First-principles data

## aluminum(110) slab in Fm-3m, #225, 17.0-Å-thick slab
GGA-PBE results
remark: doubtful: it includes the strain energy of another functional's geometry
surface energy: 1.03 J/m²
measured: Al (Fm-3m): mean surface energy 0.98 J/m² (crystal-vapor)

## LiSbSe2 in Cm, (010) surface, 11.2 Å film
HSE06@PBE results
ionization potential: 4.75 eV

## Al2AsPO8 in I-4
GGA-PBEsol results
volume: 16.1 Å³ per atom

## α-cristobalite SiO2 in P41212, (001) surface, 8.9 Å film
HSE results
ionization potential: 9.35 eV
measured: SiO2 (amorphous): ionisation energy 9.4 eV

## NaBi in P4/mmm, (110) surface, 4.8 Å film
r²SCAN+D4 results
remark: doubtful: it includes the strain energy of another functional's geometry
surface energy: 0.30 J/m²

## ScAl5N6 in R3, #146, V(Al)⁰ center (site 2 of 3), pure-element reservoirs, 24-atom supercell
PET-OMat-S (machine-learned potential) results
formation energy: 9.02 eV

## HfCd, (110) surface slab, roughly 9 Å in thickness, a {100} face of the cubic parent, outermost cadmium substituted with thallium
GGA-PBE results
density of states within about 0.2 eV of the Fermi level: 0.917 states/eV per atom

## In3Al2P3As2 in R3m, (11-20) surface, 4.1 Å film
GGA-PBEsol results
mean distance to the nearest neighbour: 2.406 Å
distance between the film's outermost nuclei: 2.922 Å
shortest distance between two atoms: 2.299 Å

## SnGe4Si(11-20) slab in P3m1, #156, 4.1-Å-thick slab passivated with hydrogen
GGA-PBEsol results
electron affinity: 3.15 eV

## gamma-zirconium monohydride(101) slab, 5.4-Å-thick slab
GGA-PBE results
density of states within about 0.2 eV of the Fermi level: 1.058 states/eV per atom

## FeB-type titanium monosilicide(001) slab, 7.4-Å-thick slab
DFT-LDA results
surface energy: 2.86 J/m²

## Cd2SnO4 in Pbam, Cu substituting for Cd, 1 in 8
GGA-PBE results
lattice constant a: 5.644 Å
lattice constant b: 10.12 Å
lattice constant c: 3.208 Å
mean distance from the doped site to its 6 nearest neighbours: 2.266 Å
change in volume per atom: -1.007 %

## InBP2(11-20) slab in R3m, #160, 3.6-Å-thick slab
r²SCAN+rVV10 results
calculated smallest direct gap: 1.471 eV

## antifluorite lithium selenide(111) slab in Fm-3m, #225, 13.7-Å-thick slab
r²SCAN results
calculated smallest direct gap: 3.821 eV

## Ga2PSb in P3m1, (11-20) surface, 4.1 Å film
GGA-PBE results
remark: doubtful: it includes the strain energy of another functional's geometry
surface energy: 0.36 J/m²

## Cu4InGaAl2O8 in P2/m, #10
GGA-PBE results
mean electron effective mass: 0.53 electron masses

## K2ReI3Cl3 in Fmm2
AM05 results
remark: doubtful
mean electron effective mass: 1.12 electron masses

## Sc2AlN3(100) slab in C2/m, #12, 9.2-Å-thick slab
GGA-PBEsol results
ionization potential: 4.09 eV

## In3Al2As5(11-20) slab in R3m, #160, 8.4-Å-thick slab
HSE03 results
ionization potential: 5.40 eV

## NbVP2(010) slab in Imm2, #44, 8.2-Å-thick slab
GGA-PBE results
mean distance to the nearest neighbour: 2.416 Å
distance between the film's outermost nuclei: 6.607 Å
shortest distance between two atoms: 2.356 Å

## Li6O2ClBr in P4/mmm, #123
GGA-PBEsol results
calculated widest gap near the Fermi level: 4.517 eV
calculated gap between filled and empty levels: 4.517 eV

## NbSiAs in P4/nmm, In substituting for Si, 1 in 8
SCAN results
remark: doubtful: it includes the strain energy of another functional's geometry
substitution energy: 1.81 eV

## HfTiSi4(010) slab in Amm2, #38, 7.2-Å-thick slab
GGA-PBEsol results
mean distance to the nearest neighbour: 2.491 Å
distance between the film's outermost nuclei: 5.974 Å
shortest distance between two atoms: 2.377 Å

## BiSbSeTe2 in R3m, #160
PET-MAD-S 1.6 (machine-learned potential) results
remark: doubtful: it includes the strain energy of another functional's geometry
formation energy: -0.21 eV per atom